Computed values

| crystal | space group | case | theory | remark | result |
|---|---|---|---|---|---|
| silicon–nitrogen bond rupture by H2O in a cluster model of polysilazane or hydrogen-rich nitride, SiH(NH2)2-NHSiH3, with assistance from H3PO4(aq) | - | microsolvated by 3 extra waters, 1 mol/L etchant, associative route | ωB97M-V/SMD//B3LYP-D4 | this method missed its lab check; no saddle was found, so a constrained structure stands in for it | electronic energy of the eighth transition state relative to the separated reactants (Si-N breaks) -81.7 kJ/mol |
| rutile-type TiO2 with 1 Sn substituted for Ti per 8 formula units | - | (110) film coherently strained to MoO2, space group Cm, axes of the ideal rutile cell with a ≤ b | PBEsol | not checked against measurements | lattice parameter a 4.776 Å; lattice constant b 4.776 Å; c lattice parameter 2.773 Å; volume per formula unit 31.61 Å^3; largest absolute difference between a cell angle and 90° 2.0 deg |
| the gas-phase dissociation OsH → Os + H | - | - | PBE0-D3(BJ)//ωB97X-D3(BJ) | not checked against measurements | BDE(0 K) 2.64 eV |
| gas-phase dissociative electron attachment e⁻ + AsH2(NMe2) → AsH2 + NMe2⁻ | - | - | ωB97M-V//ωB97X-D3(BJ) | not checked against measurements | thermochemical reaction threshold ΔE(0 K) 1.78 eV |
| bare Mo(110) surface | - | Ti atom (in Cl2Ti; bonded to 2 Cl, and to 4 Mo of the surface) of the adsorbed product of the step TiCl3* → TiCl2* + Cl* (earlier: TiCl4 dissociates at its bond to Cl), adsorbed at a surface density of 0.89 × 10¹⁴ per cm² | PBEsol ΔSCF on r²SCAN+rVV10 geometries | its lab check passed, but had no case like this; its calibration, in a metal, may not carry over; the product may have lower forms; less sure for a transition metal in a compound | Fermi-referenced Ti 2p3/2 XPS binding energy calibrated to a single measured peak 453.87 eV |
| Co | P6_3/mmc, hexagonal | Nb on Co's site at the basal ⟨a⟩ edge dislocation, slip vector 1/3⟨11-20⟩, slip plane (0001), line sense along ⟨1-100⟩, linear defect density 1 per 8.7 Å | RPBE | - | bulk value of the shortest Nb bond length 2.58 Å; Löwdin charge of Nb in the bulk -0.14 e; Hirshfeld μ(Nb), bulk site 0.60 Bohr magnetons |
| a-In-Ga-O (cation ratio In:Ga = 2:1) | - | O atom (bonded to 2 In and 1 Ga; 3.00 Å from the defect) at an O vacancy (charge +2; the missing O was bonded to 3 In and 1 Ga; nearest metals In at 2.1 Å, Ga at 2.1 Å, In at 2.4 Å, In at 2.7 Å and Ga at 3.1 Å) | r2SCAN | not checked against measurements; a learned potential made the glass; without the cell's charged background, about 0.2 eV higher per unit of positive charge; with the core hole its sign may differ | O 1s binding energy shift without final-state effects, relative to the O average in the defect-free film 0.13 eV; initial-state chemical shift of the O 1s XPS binding energy from the same atom's defect-free value 0.07 eV |
| La,Mo-codoped polar orthorhombic ZrO2 (Pca2₁) with 6.25% La and 3.12% Mo on the cation sites | - | σ = 0, Zr29La2MoO64 SQS (one configuration), monodomain, direction 1 = longest axis, direction 3 = +P defined from the fluorite structure | HSE06 | not checked against measurements | elastic stiffness constant C11 272 GPa; elastic stiffness constant C22 361 GPa; elastic stiffness constant C33 367 GPa; elastic stiffness constant C23 124 GPa; elastic stiffness constant C13 86 GPa; elastic stiffness constant C12 105 GPa |